{"formula": "tetragonal Hf2ReB2", "sg": "P4/mbm", "xc": "DFT-r2SCAN", "heat of formation [eV atom⁻¹]": -0.82}
{"formula": "monoclinic Cu2B2SeS3", "sg": "C2", "xc": "DFT-r2SCAN", "heat of formation [eV atom⁻¹]": -0.38}
{"formula": "monoclinic TlNbO2F2", "sg": "Pc", "xc": "DFT-r2SCAN", "heat of formation [eV atom⁻¹]": -2.72}
{"formula": "orthorhombic Zn2PI", "sg": "Pna2_1", "xc": "r2SCAN+rVV10", "heat of formation [eV atom⁻¹]": -0.43}
{"formula": "tetragonal DyNiCuSi2", "sg": "P4/nmm", "xc": "DFT-r2SCAN", "heat of formation [eV atom⁻¹]": -0.77}
{"formula": "orthorhombic PbHf3O8", "sg": "Pmmm", "xc": "DFT-HSE06", "heat of formation [eV atom⁻¹]": -2.88}
{"formula": "orthorhombic VMn2Co3Ge2Si", "sg": "Amm2", "xc": "DFT-r2SCAN", "heat of formation [eV atom⁻¹]": -0.35}
{"formula": "orthorhombic Ta2Nb4InSn", "sg": "Pmmm", "xc": "DFT-PBEsol", "heat of formation [eV atom⁻¹]": -0.07}